| Compound | Symmetry | Case | Theory | Calculated band gap [eV] | observed |
|---|---|---|---|---|---|
| 4H-Ag | P63/mmc | -4.5% biaxial strain in the (0001) plane | SCC-DFTB (tight binding) | 0.00 | unstrained Ag (Fm-3m): band gap 0 eV (a metal, no gap) |
| NbAl2 | No. 191 | - | DFT-PBE | 0.00 | - |